Simulation summary

Within HSE06, CaLaAgF6 (P3) is found to have a high-frequency dielectric constant of 2.55, a RI of 1.60, a birefringence of 0.006, a reflectivity below the band gap of 0.053 and an α$_{e}$ of 10.1 Å³ per formula unit.

Co1 O6 Ru1 Sr1 (P312) was studied in r2SCAN+U and HSE06, where its stiffness coefficient c$_{11}$ equals 234 GPa, its stiffness coefficient c$_{12}$ equals 123 GPa, its stiffness coefficient c$_{13}$ equals 59.5 GPa, its stiffness coefficient c$_{33}$ equals 113 GPa, its stiffness coefficient c$_{44}$ equals 39.0 GPa and its stiffness coefficient c$_{15}$ equals -18.8 GPa.